DFT results

We ran PW91 on trigonal Zn2SeTe in P3m1 (under 6 GPa pressure) and found that its mean atomic volume is 24 Å³ per atom.